Q: What does r2SCAN give for an O atom (bonded to 1 In and 3 Zn; 3.76 Å from the defect) (the lower in shift of 2 such) at an O vacancy (charge 0; the missing O was bonded to 1 In and 3 Zn; nearest metals Zn at 1.7 Å, In at 2.4 Å, Zn at 2.4 Å, Zn at 2.7 Å and Zn at 3.0 Å) in amorphous ternary oxide containing indium and zinc in a mole ratio of 1 to 2 (remark: not checked against measurements; a learned potential made the glass; with the core hole its sign may differ)?
A: The initial-state O 1s core-level binding energy shift relative to the O average in the defect-free film is 0.49 eV and the defect-induced initial-state shift in the O 1s binding energy of the same atom is 0.07 eV.

Q: What does r2SCAN give for cobalt substituted for titanium at the coherent interface between C54-phase TiSi₂(001) and oxygen-terminated alpha-quartz SiO₂(0001) (one solute atom per 0.59 nm², matched at 1:1 surface cells, rotated by 0.1°, SiO2 strained by -2.9% and -3.4%, with a the shortest axis and c the longest) (remark: not checked against measurements; an idealized interface, with no sites tried inside the SiO2)?
A: The lowest segregation energy, referenced to a substitutional site in bulk TiSi₂ (negative values favour segregation) is -1.07 eV.

Q: What does LAK + defect scattering theory give for V_Al–Nᵢ in AlPd [P2₁3, #198] (remark: not checked against measurements; another form may be the real one)?
A: The Δρ0/c in the dilute limit is 51.5 μΩ cm per at.%.

Task: estimate the G0W0@ωB97X-D3(BJ)//ωB97X-D3(BJ) result for gaseous ZrCl3(OMe) (name: trichloro(methoxo)zirconium) (remark: not checked against measurements).
Answer: EB of occupied level 7 (numbered from the HOMO, degenerate levels grouped) 13.2 eV, EB of occupied level 8 (numbered from the HOMO, degenerate levels grouped) 16.5 eV, EB of occupied level 9 (numbered from the HOMO, degenerate levels grouped) 16.5 eV, EB of occupied level 10 (numbered from the HOMO, degenerate levels grouped) 22.9 eV, EB of occupied level 11 (numbered from the HOMO, degenerate levels grouped) 24.4 eV and EB of occupied level 12 (numbered from the HOMO, degenerate levels grouped) 31.0 eV

Q: What does one-shot HSE06 on r2SCAN+rVV10 orbitals and geometries give for a free-standing slab model of the anatase (I41/amd) TiO₂ (101) surface containing 6 cation layers (2×1 cell, bare, doped with 1 Ta for Ti and 1 N for O per 39 Å² cell, dopants in the outermost cation layer) (remark: not checked against measurements; the k-mesh can miss a band edge)?
A: The ionization energy of the surface near the dopants is 8.00 eV and the ionization energy (IE) on the side opposite the dopants is 8.09 eV.

Q: What does PBEsol give for a 2-atom Re cluster on W(110), with half a layer of O in threefold hollows (2×1) (lowest form found, including any reaction with the surface) (remark: the same calculation in r2SCAN+rVV10 missed its lab check; it reacts with the surface, and a lower structure may well be missing)?
A: The energy gain per atom on clustering of isolated adatoms (positive if clustering is favourable) is 1.03 eV, the energy per metal atom referenced to the bulk phase of the metal is 2.05 eV and the cluster binding energy per atom with respect to atoms in vacuum (> 0 if bound) is 6.74 eV.

Task: estimate the PBEsol (partly with r2SCAN force constants) + T-matrix and Boltzmann transport result for interstitial Cu in diamond cubic Si [Fd-3m] (neutral, 1 unpaired electron, 1e20 defects/cm³) (remark: the same calculation in r2SCAN missed its lab check; leaves out scattering by the defect's spin or reorientation; sensitive to a small gap between the defect's levels).
Answer: ⟨τph-def⁻¹⟩ at 1 THz 0.49 ns⁻¹, ⟨τph-def⁻¹⟩ at 1.5 THz 14 ns⁻¹, ⟨τph-def⁻¹⟩ at 2 THz 370 ns⁻¹, ⟨τph-def⁻¹⟩ at 3 THz 34 ns⁻¹, ⟨τph-def⁻¹⟩ at 4 THz 52 ns⁻¹ and ⟨τph-def⁻¹⟩ at 6 THz 67 ns⁻¹

Task: estimate the r2SCAN result for Hf at the [11̄0] Σ11 (332) symmetric tilt grain boundary in bcc Mo (one solute atom per 0.93 nm²) (remark: not checked against measurements).
Answer: FS segregation energy with the solute in its most stable site on either fracture surface, substitutional site in bulk Mo as zero (negative = bound) -0.69 eV